compound & symmetry & theory & result \\
\hline
Cr1 Ni2 S4 & Imma, No. 74 & r2SCAN & mean atomic volume 15.9 Å3/atom \\
Ti2TaO6 & C2/m & r2SCAN linear response & θCW (linear response) 349 K; spin-wave velocity vsw from linear-response theory 11.9 km/s; mean-field Néel temperature T_N from linear-response theory 367 K \\
Ca1 Mn3 O12 Ti4 (110) surface & Im-3, No. 204 & r2SCAN & surface energy 1.20 J/m² \\
Fe6 Ga1 (21-37) surface & R-3m, No. 166 & r2SCAN & surface energy 2.40 J/m² \\
B4 Os4 Th1 & P4₂/n, No. 86 & HSE06 & computed electronic band gap 0.00 eV \\
Co1 Gd1 Ge2 Ru1 & I-4m2, No. 119 & r2SCAN & E_f -0.59 eV atom⁻¹ \\
Cd2 O1 S1 & I-42d, No. 122 & r2SCAN+U & modulus of elasticity in shear 16 GPa; Young's modulus E 46 GPa \\
Cr1 O6 Pt1 Sb1 (110) surface & P4₂nm, No. 102 & r2SCAN+U & surface energy 1.36 J/m² \\
SrW2O6 & C2/m & r2SCAN & magnetic moment 0.00 Bohr magnetons per atom \\
defect chalcopyrite CdGa2Te4 & I-4 & HSE06+D3 & magnetic moment 0.00 Bohr magnetons per atom \\
Cs2 F6 Li1 Tl1 & Fm-3m, No. 225 & r2SCAN & E_f -2.68 eV atom⁻¹ \\
Ag3 F7 Zr1 & Cm, No. 8 & r2SCANh & mean atomic volume 14.7 Å3/atom \\